When Rb6Ba2Pd (No. 164) is calculated with r2SCAN+rVV10, harmonic, the lowest optical phonon at Γ (negative if imaginary) by r2SCAN is 5 cm⁻¹, the highest phonon at Γ without the LO shift by r2SCAN is 90 cm⁻¹, the lowest phonon among the waves that double the cell (negative if imaginary) by r2SCAN is 2 cm⁻¹, the most imaginary phonon (negative, or 0 if there is none) by r2SCAN is 0 cm⁻¹, the top of the phonon spectrum by r2SCAN is 92 cm⁻¹ and the mean phonon frequency by r2SCAN is 45 cm⁻¹.

When Ca8Cr3RhV4O24 (No. 2) is calculated with HSE06, on the structure from r2SCAN+U, the electronic permittivity is 6.47.

When FeNi2B3 (Cmcm) is calculated with DFT (r2SCAN), the calculated band gap is 0.00 eV.

We ran DFT (r2SCAN) on GeNbOBr5 (No. 8) and found that its net magnetic moment is 0.00 μB per atom.

We ran DFT (r2SCAN) on Sc4NbN5 (No. 87) and found that its least plasma energy over polarisations is 4.23 eV, its ratio of the second-greatest to the greatest of the three principal plasma energies is 0.73, its share of sunlight that a flat surface absorbs is 50 %, its transmittance of daylight through a film 200 nm thick is 2 %, its plasmonic quality −ε1/ε2 at 555 nm is 0.00 and its reflectance at 555 nm is 15 %.

We ran DFT (r2SCAN) on Pt2Ga2O7 (No. 12) (species: O2, start: crystal) (remark: the crystal is unstable) and found that its energy to give off O2 is 0.98 eV per molecule.

When Zn4CoS5 (No. 82) is calculated with hybrid DFT (HSE06), the calculated band gap is 3.30 eV.

When stannite CZGeS is calculated with AMSET without the carriers' screening of phonons (r2SCAN's bands fitted to HSE06's, with spin-orbit coupling), the share of polar phonons in the pure crystal's scattering of holes at 900 K is 96 %, the ratio of the best axis's peak power factor with holes at 900 K by AMSET to the worst axis's at that doping is 1.4, the peak power factor with holes at 900 K by AMSET along the best axis is 30.1 μW/(cm K²), the conductivity with 10¹⁹ holes per cm³ at 900 K by AMSET is 14 S/cm and the mobility with 10¹⁹ holes per cm³ at 900 K by AMSET is 9 cm²/(V s).

When CuSbTe2 (copper antimony ditelluride) (No. 12) is calculated with r2SCAN+rVV10, the density is 6.61 g/cm³ and the cohesive energy is 3.06 eV/atom.

We ran DFT (r2SCAN) on ErCoB4 (No. 65) and found that its density is 8.05 g/cm³, its energy above competing phases is -50 meV/atom and its states at Fermi level is 0.22 per eV per atom.

We ran Boltzmann equation in r2SCAN on CsGeSb (No. 62) (temperature: 300) and found that its mean width of the phonons, as a share of their frequency, at 300 K by the Boltzmann equation in r2SCAN is 9.88 %.

When Pt2TiO6 (No. 12) (temperature: 300) is calculated with Boltzmann equation in r2SCAN+U, the mean lattice thermal conductivity in r2SCAN+U at 300 K is 31.5 W/(m K), the lattice thermal conductivity in its worst direction at 300 K by the Boltzmann equation in r2SCAN+U is 12.57 W/(m K), the ratio of the best direction's lattice thermal conductivity to the worst's at 300 K by the Boltzmann equation in r2SCAN+U is 4.70, the mean width of the phonons, as a share of their frequency, at 300 K by the Boltzmann equation in r2SCAN+U is 1.58 % and the share of the lattice thermal conductivity that is tunnelling between modes at 300 K by the Boltzmann equation in r2SCAN+U is 1.01 %.

When CoNi2Ga2Ge (No. 19) is calculated with DFT (r2SCAN), the volume is 12.2 Å³ per atom.

When RbCu3O2 (C2/m) is calculated with hybrid DFT (HSE06), the calculated least direct gap is 2.43 eV, the density is 4.14 g/cm³ and the energy above competing phases is 8 meV/atom.

We ran r2SCAN+U on Cs5AgNi2Al2O10 (Fmm2) and found that its formation energy is -1.75 eV per atom.

When the ZrNb5C5(20-1) surface (No. 12) is calculated with DFT (r2SCAN), the surface energy is 1.93 J/m².

When Na4AgAu (No. 124) (spin-orbit: if heavy) is calculated with the bands' velocities (r2SCAN, with PBEsol's spin-orbit correction), the plasma energy in r2SCAN is 5.64 eV.

When TaW8 (No. 139) is calculated with DFT (r2SCAN), the shear modulus is 149 GPa and the Young's modulus is 384 GPa.

When Pb2TiO3(TeO3) (No. 146) is calculated with hybrid DFT (HSE06), the electronic permittivity is 5.11, the lowest optical vibration at Γ is 47 cm⁻¹ and the highest vibration at Γ, with the longitudinal shift is 789 cm⁻¹.

When SrClF5 (No. 2) is calculated with PBE0 (remark: without LO-TO splitting), the highest zone-center phonon frequency is 733 cm⁻¹.

When KNaTaWO6 (No. 166) is calculated with DFT (r2SCAN), the resistivity at 300 K of a square wire 8 nm wide in r2SCAN is 42.1 μΩ cm.

We ran r2SCAN with the coupling to phonons on Heusler LiPd2Si (spin-orbit: if heavy) and found that its Sommerfeld coefficient γ in r2SCAN, with any correction for spin-orbit coupling is 5.50 mJ/(mol K²).

We ran Meep, on r2SCAN+U with the gap of HSE06 on Cu4Co3RhO8 (No. 166) (gap: HSE06, wavelength: 238, period: 96, width: 29, height: 144) and found that its wire-grid extinction ratio at 238 nm is 45.2 dB and its wire-grid transmittance at 238 nm is 36 %.

When La5Mo2O12 (C2) is calculated with Boltzmann equation in r2SCAN+U (remark: without scattering by spins), the ratio of the best direction's lattice thermal conductivity to the worst's at 300 K by the Boltzmann equation in r2SCAN+U is 1.30, the lattice thermal conductivity in its worst direction at 300 K by the Boltzmann equation in r2SCAN+U is 3.76 W/(m K) and the mean lattice thermal conductivity in r2SCAN+U at 300 K is 4.22 W/(m K).